DFT results

With r²SCAN + Boltzmann transport with a constant mean free path, we obtain for hexagonal Bi2Nb3S6 (P6_3/mcm) (cell and coordinates from the r²SCAN meta-GGA) (remark: this method missed its lab check) an apparent carrier density from the size of the mean Hall coefficient at 295 K of 0.438 ×10²² cm⁻³ and a Hall mobility at 295 K per nm of mean free path of 4.15 cm²/(V s). With DFT (LDA), we obtain for NaCl-type MgO with 8 Be substituted for Mg per 16 formula units (one special quasirandom structure, stress-free, space group P1, pseudo-cubic axes ordered a ≤ b ≤ c) (remark: not checked against measurements; the rock-salt cell is probably only metastable; includes local shifts around the defects) a mean polar displacement of Mg along a of 0.041 Å, a mean polar displacement of Mg along b of 0.001 Å, a mean polar displacement of Mg along c of 0.090 Å and an ionic polarization from formal charges of 70.3 μC/cm². With DFT-PBEsol, we obtain for the (5 -1 1) free surface of cubic AlNi (Pm-3m) (unreconstructed, vicinal to Al-ended (100), lowest-energy edge termination in PBEsol at midway chemical potentials, whose least coordinated atom is Al with 7 neighbours, with 1 fewer Al atom per period than the crystal and its terraces would have) (remark: not checked against measurements) a surface energy (chemical potentials midway between the pure elements' limits) of 2.24 J/m². With PBEsol ΔSCF on r²SCAN geometries, we obtain for the complex formed by a P-on-Si substitution and a Zr-on-Si substitution in α-quartz O2Si (charge +1, atom: P with 4 O at 1.51 to 1.54 Å, part of the defect) (remark: such values missed their lab check, which had only other elements) a core-level P 2p binding-energy shift (relative to P on Si's site at charge +1) of -0.45 eV. Calculations on an isolated pair of neutral Ca and Y atoms (lowest electronic state found, classical scattering by the repulsive part of the potential, Ca striking Y at rest, by laboratory energy) with scalar-relativistic r²SCAN (remark: not checked against measurements) yield a nuclear stopping cross section (at 145 eV) of 268 eV Å², a nuclear stopping cross section (at 435 eV) of 474 eV Å², a nuclear stopping cross section (at 1451 eV) of 793 eV Å² and a nuclear stopping cross section (at 4352 eV) of 1140 eV Å². Calculations on the H adatom on Cp-covered Ru(10-15) (2.4 Cp nm⁻²) (periodic surface cell of 1.69 square nanometres) with r²SCAN+rVV10//rev-vdW-DF2 (remark: the same calculation in rev-vdW-DF2 missed its lab check on clean surfaces; the search may have missed a lower arrangement of the layer) yield a formation energy (against H2(g)) of -0.70 eV. Calculations on an isolated pair of neutral Nb and Hg atoms (lowest electronic state found, head-on collision, by centre-of-mass energy) with scalar-relativistic PBE0 (remark: not checked against measurements) yield a distance of closest approach (at 1 eV) of 2.276 Å, a distance of closest approach (at 3 eV) of 2.081 Å, a distance of closest approach (at 10 eV) of 1.807 Å, a distance of closest approach (at 30 eV) of 1.529 Å, a distance of closest approach (at 100 eV) of 1.227 Å and a distance of closest approach (at 300 eV) of 0.977 Å. With DFT-PBEsol, we obtain for iridium cluster (n = 4) on a bare TiN(111) substrate with an titanium-terminated surface (lowest-lying isomer found, unreacted with the support) (remark: the same calculation in r2SCAN+rVV10 missed its lab check; includes a change of the slab's own moment; a larger cell may hold a lower, longer shape; the slab's magnetism may be an artefact) an energy per atom relative to the bulk metal of -0.34 eV, a binding energy per atom against free atoms (positive if bound) of 8.71 eV and an energy to split into adsorbed clusters of 2 and 2 atoms of 0.31 eV.